Simulation summary

At the LDA (VWN) level, a two-dimensional structure of ordered MoSe0.5S0.5Te (remark: doubtful: it includes the strain energy of another functional's geometry) shows a ΔE_mix vs. isostructural 2D MoSTe and 2D MoSeTe of -2.890 meV per atom.